First-principles data

1. a-In-Ga-O (cation ratio In:Ga = 1:5), O atom (bonded to 1 In and 2 Ga; 3.32 Å from the defect) at an O vacancy (charge +2; the missing O was bonded to 3 Ga; nearest metals Ga at 1.9 Å, Ga at 1.9 Å, Ga at 2.0 Å, Ga at 3.5 Å and Ga at 3.6 Å): LAK on r²SCAN geometries (remark: such values missed their lab check; a learned potential made the glass) ¹⁷O quadrupolar coupling constant C_Q 5.31 MHz
2. amorphous mixed oxide of indium, gallium and zinc in the atomic proportions 5:1:6, O atom (bonded to 2 In, 1 Ga and 1 Zn; 3.50 Å from the defect) at two interstitial H from a split H2 (charge 0; as one H on metal and a hydroxyl; the metals nearest to either H are Zn at 1.7 Å, Zn at 1.8 Å, In at 2.7 Å, Zn at 2.7 Å and Zn at 2.7 Å): HSE06 on r²SCAN geometries (remark: such values missed their lab check; a learned potential made the glass; the sign means little, as η is near 1) ¹⁷O quadrupolar coupling constant C_Q 1.91 MHz
3. amorphous mixed oxide of indium, gallium and zinc in the atomic proportions 1:1:4, O atom (bonded to 4 Zn at 1.89 to 2.41 Å), melt-quench model no. 6, without defects: HSE06 on r²SCAN geometries (remark: such values missed their lab check; a learned potential made the glass) ¹⁷O quadrupolar coupling constant C_Q 2.05 MHz
4. a-In-Zn-O (cation ratio In:Zn = 1:5), O atom (bonded to 2 In and 1 Zn at 1.96 to 2.14 Å), melt-quench model no. 3, without defects: HSE06 on r²SCAN geometries (remark: such values missed their lab check; a learned potential made the glass) ¹⁷O quadrupolar coupling constant C_Q 5.64 MHz
5. a-In-Ga-O (cation ratio In:Ga = 3:1), O atom (bonded to 2 In and 1 Ga; 3.75 Å from the defect) at interstitial H (charge -1; as a hydroxyl; nearest metals In at 2.4 Å, Ga at 2.6 Å, In at 2.6 Å, In at 2.7 Å and In at 2.8 Å): r2SCAN (remark: such values missed their lab check; a learned potential made the glass; it may ionize in a larger cell; metals trap two of the electrons, and in HSE06 such forms are almost never as stable as charge +1) ¹⁷O quadrupolar coupling constant C_Q 6.22 MHz, quadrupole asymmetry parameter η 0.54
6. a-In-Ga-O (cation ratio In:Ga = 1:1), O atom (bonded to 1 In and 2 Ga; 3.12 Å from the defect) at an O vacancy with one H 2.4 Å away (charge -1; as H on metal; the missing O was bonded to 1 In and 2 Ga; the metals nearest to the vacant site are Ga at 1.3 Å, In at 1.9 Å, Ga at 2.2 Å, Ga at 3.6 Å and In at 3.6 Å): LAK on r²SCAN geometries (remark: such values missed their lab check; a learned potential made the glass; metals trap two of the electrons, and in HSE06 such forms are almost never as stable as charge +1) ¹⁷O quadrupolar coupling constant C_Q 4.85 MHz
7. amorphous mixed oxide of indium, gallium and zinc in the atomic proportions 3:1:1, O atom (bonded to 3 In and 1 Zn; 3.46 Å from the defect) at interstitial H (charge -1; as H on metal; nearest metals Zn at 1.6 Å, In at 2.0 Å, In at 2.7 Å, Ga at 3.1 Å and In at 3.4 Å): LAK on r²SCAN geometries (remark: such values missed their lab check; a learned potential made the glass; usually not the lowest form at this charge; the sign means little, as η is near 1) ¹⁷O quadrupolar coupling constant C_Q -2.21 MHz
8. amorphous mixed oxide of indium, gallium and zinc in the atomic proportions 1:2:1, O atom (bonded to 1 In, 2 Ga and 1 Zn; 2.90 Å from the defect) at interstitial H (charge -1; as H on metal; nearest metals Ga at 1.5 Å, Ga at 2.6 Å, Ga at 2.8 Å, Ga at 3.4 Å and Zn at 3.4 Å): LAK on r²SCAN geometries (remark: such values missed their lab check; a learned potential made the glass; usually not the lowest form at this charge; includes a lasting rearrangement of the glass) ¹⁷O quadrupolar coupling constant C_Q 2.76 MHz